Computed values

Task: estimate the PBEsol on HSE06 geometries result for Li on Zr's site in monoclinic ZrO2 (space group P21/c) (charge -2, spin 1/2, about C1 symmetry, nucleus: Zr with 7 O at 2.05 to 2.25 Å, 2.23 Å from the atom with the most spin) (remark: this charge is never the stable one; the isotropic part is numerically unsure by about 3 MHz; the isotropic part lacks core polarization).
Answer: ⁹¹Zr isotropic hyperfine coupling constant 8.82 MHz